First-principles data

| Formula | Symmetry | Case | Method | Remark | Result | experiment |
|---|---|---|---|---|---|---|
| diamond (C) | - | C–Mg defect pair (C_i–Mg_C) | hybrid DFT (HSE06) | Mg_C–C_i(+2) has rearranged away from the named sites | complex binding energy (energy cost of separating the pair) for (Mg_C–C_i)[2+] from Mg_C[+] + C_i[+] 7.85 eV | - |
| Sr2CoN2 | I4/mmm | (110)-oriented surface, terminated by Sr2CoN2 over Sr2CoN2, from the bulk band edges | DFT (r2SCAN) | - | electron affinity 2.92 eV | - |
| α-HgS | - | (10-12)-oriented surface, terminated by S over Hg, from the bulk band edges | hybrid DFT (HSE06) | - | ionization energy 6.45 eV | HgS (phase not stated): ionisation energy = 5.9 eV (photoelectric threshold) |
| CuInS2 | Pna21 | (010)-oriented surface, terminated by S over CuIn, from the bulk band edges | hybrid DFT (HSE06) | - | ionization energy 5.67 eV | CuInS2 (I-42d): ionisation energy = 5.05 eV |
| Ba2OSe | Pmn21 | Se interstitial | hybrid DFT (HSE06) | further charges may be stable | ε(0/2-) − Ev 1.88 eV; Ec − ε(0/2-) 1.02 eV | - |
| ZrSiO4 | - | C migration by the interstitial mechanism, zircon-type, charge -2 | CCSD(T) embedded in RPA+ | this method missed its lab check | diffusion barrier along [1 0 0] 1.44 eV | - |
| CoAl4B2O10 | P21/c | (100) surface, ending in half a plane of Co over O, from the bulk band edges | hybrid DFT (HSE06) | - | ionization energy 6.15 eV | - |
| ZnMnAl4Se8 | P-4 | (100)-oriented surface, terminated by Se over Se (out of 3 Se) and ZnAl2 and, on the other side, terminated by 2 Se (out of 3 Se) over MnAl2 | r²SCAN+rVV10 | - | mean specific surface energy 0.72 J/m²; occupied surface-state energy relative to the VBM 0.90 eV; azimuthally averaged mean surface stress (tensile > 0) 0.1 N/m | - |
| Ge4SeS3 | P-1 | S-site vacancy, 2i site at (0.3, 0.81, 0.85) | hybrid DFT (HSE06) | further charges may be stable | ε(2+/0) − Ev 0.55 eV; Ec − ε(2+/0) 1.09 eV; ε(0/2-) − Ev 0.88 eV; Ec − ε(0/2-) 0.76 eV | - |
| Ba3MnSb2O9 | C2/c | (110)-oriented surface, terminated by half a layer of Ba2Mn2 over O | r²SCAN+U | - | surface relaxation Δz of the outer Ba atoms (relative to the slab center, outward positive) -0.11 Å; surface relaxation Δz of the outer Mn atoms (relative to the slab center, outward positive) -0.45 Å | - |
| Mn3Co4Al | I4/mmm | (114)-oriented surface, terminated by Mn3Co4Al over Mn3Co4Al | DFT (r2SCAN) | - | magnetic moment within the atomic spheres of the uppermost Co atoms 1.62 Bohr magnetons; magnetic moment within the atomic spheres of the uppermost Mn atoms 3.49 Bohr magnetons | - |
| La4Ni2Zn3 | P2/m | (10-1)-oriented surface, terminated by half a layer of Zn over La | DFT (r2SCAN) | - | mean tensile surface stress (τ11 + τ22)/2 0.0 N/m | - |
| Sr2RhSbO6 | P21/c | La substitutional on Sr | r²SCAN with HSE06 band edges | - | Ec − ε(+/0) 0.10 eV | - |
| C4H4N4O2Zn | P21/c | (10-2)-oriented surface, terminated by H over O, from the bulk band edges | hybrid DFT (HSE06) | - | ionization energy 8.21 eV | - |
| W2MoSe6 | P-6m2 | N substitutional on Se, 2h (1/3, 2/3, z) site with z = 0.41, growth conditions minimizing the defect formation energy | r²SCAN+rVV10 with HSE06 band edges | further charges may be stable | defect formation energy E^f for a mid-gap Fermi level 1.40 eV | - |
| Sr2AlMoO6 | I4/mmm | (110)-oriented surface, terminated by AlMoO4 over Sr2O2, from the bulk band edges | r²SCAN+U | - | electron affinity 4.04 eV | - |
| Co(VO)2(PO4)2 | P21/c | (10-1)-oriented surface, terminated by V over 2 O, from the bulk band edges | r²SCAN+U | - | ionization energy 5.99 eV | - |
| tetradymite-type Bi2Te2Se | R-3m | Te on the Bi site | r²SCAN+rVV10 with HSE06 band edges | - | ε(+/0) − Ev 0.70 eV; Ec − ε(+/0) 0.00 eV | - |
| Sr2Co2O5 | Cc | - | DFT (r2SCAN) | - | first-neighbor distance r(Co–O) 1.79 Å; first-neighbor distance r(Sr–O) 2.42 Å | - |
| CuIn | P6/mmm | (10-11)-oriented surface, terminated by half a layer of Cu over In | DFT (r2SCAN) | - | E_surf 0.96 J/m² | - |
| ilmenite-type ZnTiO3 | - | Zn on the Ti site | r²SCAN with HSE06 band edges | further charges may be stable | number of unpaired electrons per defect of charge 0 2; number of unpaired electrons per defect of charge -1 1; number of unpaired electrons per defect of charge -2 0.00 | - |
| GaSb-I | - | H–Te defect pair (H_i–Te_Sb) | hybrid DFT (HSE06) | the host may rearrange around Te_Sb–H_i(0); the host may rearrange around H_i(-1) | complex binding energy (energy cost of separating the pair) for Fermi energy at the conduction band edge 0.73 eV | - |
| BaSr2AlO4F | I4/mcm | (101)-oriented surface, terminated by half a layer of O2F over Sr, O, BaAl, O, Sr, O2F and Sr, from the bulk band edges | hybrid DFT (HSE06) | - | electron affinity -0.16 eV | - |
| rutile SnO2 | P42/mnm | Sn vacancy, in the growth that favours it most | r²SCAN with HSE06 band edges | - | defect formation energy of the -4 charge state for EF at the valence band edge 17.76 eV | - |
| K3Au3Sb2 | R-3m | K on Au's site | r²SCAN+rVV10 with HSE06 band edges | - | number of unpaired electrons per defect of charge +1 1; number of unpaired electrons per defect of charge 0 0.00 | - |
| Mg5SeS4 | I4/mmm | neutral Se-site vacancy, Se-rich growth conditions | DFT (r2SCAN) | - | energy of formation with atoms fixed at their unrelaxed positions 4.43 eV; Δμ_tot 0.0 Bohr magnetons | - |
| CuB2S4O16 | P-1 | (-111)-oriented surface, terminated by 2 O over B, from the bulk band edges | DFT (r2SCAN) | - | ionization energy 8.20 eV | - |
| Si2ON2 | Cmc21 | Zn on Si's site | hybrid DFT (HSE06) | - | photoluminescence linewidth at 300 K for recombination of a conduction-band electron with the defect in charge state -1 0.75 eV | - |
| Cs2CaF4 | I4/mmm | neutral Cs-site vacancy, Cs-rich growth conditions | DFT (r2SCAN) | - | energy of formation with atoms fixed at their unrelaxed positions 7.07 eV; Δμ_tot 1 Bohr magnetons | - |
| Cd3Te2Se | Cc | Se interstitial, in the growth limit that most favours this defect | r²SCAN+rVV10 with HSE06 band edges | - | defect formation energy of the +2 charge state for EF at the valence band edge 1.50 eV; defect formation energy of the +1 charge state for EF at the valence band edge 1.53 eV; defect formation energy of the 0 charge state for EF at the valence band edge 1.82 eV; defect formation energy of the -1 charge state for EF at the valence band edge 4.00 eV; defect formation energy of the -2 charge state for EF at the valence band edge 5.55 eV | - |
| CeIr2Si | I41/amd | (103)-oriented surface, terminated by Ce over Ir, Ce and Si | DFT (r2SCAN) | - | surface relaxation Δz of the outer Ce atoms (relative to the slab center, outward positive) -0.25 Å | - |
| SrxBa1−xTiO3 (x = 0.238) | Pm-3m | configurationally random alloy | DFT (r2SCAN) | The cell didn't keep the structure that is given, since the atoms of one kind of site moved 0.12 Å together, so its values are those of a distorted form | heat of formation -3.42 eV atom⁻¹ | - |